Compound	Space group	Case	Method	DOS near EF (about ±0.4 eV) [states/eV per atom]
HfNbC2	P4/mmm	neutral Nb vacancy, 32-atom cell	r2SCAN	0.231